Compound  Symmetry  Case  Method  Remark  Volume change per Ge atom relative to the pure host [Å³]
indium(III) phosphide  F-43m  ordered alloy formed by replacing 1 out of every 8 In atoms with Ge, neutral In7GeP8 cell of symmetry F-43m  r²SCAN  good to about 1 Å³  -5.1